We ran HSE06 on the Si_La-Ge_La complex in hexagonal La₂O₃ (charge -1, spin 1/2, about C1 symmetry, nucleus: La with 7 O at 2.32 to 2.75 Å, 3.86 Å from the atom with the most spin) (remark: this charge is never the stable one; the isotropic part lacks core polarization) and found that its A_iso(¹³⁹La) is 9.46 MHz and its b(¹³⁹La) (A∥ = a_iso + 2b) is 1.68 MHz.